Calculated properties

* hexagonal ruthenium (Ru) [P6$_3$/mmc], substitutional-interstitial Mo-O pair (Mo on the Ru site), 96-site supercell, 1.89 Å apart, sharing no host neighbours, O beside 3 Ru: r2SCAN (remark: not checked against measurements) E$_{bind}$ (> 0 attractive, < 0 repulsive) 0.344 eV
* cubic molybdenum (Mo) [Im-3m], H_i–H_i defect pair, 108-site supercell, 3.69 Å apart, sharing no host neighbours, each H beside 4 Mo: r2SCAN (remark: not checked against measurements) E$_{bind}$ (> 0 attractive, < 0 repulsive) -0.005 eV
* cubic copper (Cu) [Fm-3m], interstitial O paired with V substituting for Cu, 108-site supercell, 1.76 Å apart, sharing 3 host neighbours, O beside 3 Cu: r2SCAN (remark: not checked against measurements) E$_{bind}$ (> 0 attractive, < 0 repulsive) 0.718 eV